When the Al(CH3)Cl2 adsorbate on Mo(321) is calculated with optB88-vdW//rev-vdW-DF2 (remark: the same calculation in rev-vdW-DF2 missed its lab check; some starts fell apart, so it may be short-lived), the adsorption energy (negative values indicate binding) is -3.03 eV and the formation energy referenced to solid Al and gas-phase CH4, HCl and H2 is -4.81 eV. We ran rev-vdW-DF2 on O2* on Al-terminated RuAl(100) (remark: this method missed its lab check) and found that its adsorption energy (negative values indicate binding) is -3.43 eV and its formation energy referenced to gas-phase H2O and H2 is 1.43 eV.